Computed values

With r²SCAN+U, we obtain for LiCr₂TiO₆ (P1) a magnetic moment on the titanium atom of 0.05 Bohr magnetons.

With r²SCAN, we obtain for MgFe₂Rh₄Al (P4/mmm) a magnetic moment on the magnesium atom of -0.04 Bohr magnetons, a magnetic moment on the rhodium atom of 0.65 Bohr magnetons and a magnetic moment on the aluminum atom of -0.04 Bohr magnetons.